Computed values

compound	system	functional	remark	result
layered hexagonal (held flat) AlN with Mg on 16.7% of the cation sites and Zr on 16.7% of the cation sites	clamped to the wurtzite phase's (0001) plane at -2% biaxial strain, one quasi-random Al32Mg8Zr8N48 cell	r2SCAN+rVV10	not checked against measurements	a 3.178 angstrom; c-axis lattice constant 4.665 angstrom
polar orthorhombic (Pca21) Hf0.5Zr0.5O2 with Ca on 6.25% of the cation sites and Ta on 12.5% of the cation sites	stress-free, one quasi-random Hf13Zr13Ta4Ca2O64 cell	PBEsol	not checked against measurements	a 5.246 angstrom; lattice constant b 5.029 angstrom; c-axis lattice constant 5.063 angstrom
layered hexagonal (held flat) GaN with Cr on 4.17% of the cation sites	stress-free, one quasi-random Ga46Cr2N48 cell	LDA	not checked against measurements	a 3.287 angstrom; c-axis lattice constant 4.636 angstrom
rutile TiO2 with 2 Ga for Ti and 1 O vacancy in 8 formula units	lowest arrangement found, (110) film clamped to the lattice of SnO2, space group P1, the ideal rutile cell's axes a ≤ b	PBEsol	not checked against measurements; for one orientation of the dopants; the film keeps a shear from its dopants' order	lattice constant a 4.550 angstrom; lattice parameter b 4.589 angstrom; c lattice parameter 3.212 angstrom
zinc-blende-phase Al₀.₆₇Sc₀.₃₃N alloyed with As on 4.17% of the anion sublattice	zero stress, one Al₃₂Sc₁₆N₄₆As₂ special quasirandom structure (SQS)	LDA	not checked against measurements	a 4.543 angstrom
Zn₀.₆₇Mg₀.₃₃O:La with compensating cation vacancies, layered hexagonal with the layers fixed flat, cation-site fractions 12.5% La and 6.25% vacant	zero stress, one Zn₂₃Mg₁₆La₆O₄₈ special quasirandom structure (SQS)	r2SCAN	not checked against measurements	a 3.511 angstrom; c-axis lattice constant 4.529 angstrom